At the GGA-PBE level, Sc₃KO₅ (space group No. 155) shows a volume per atom of 13.6 Å³/atom.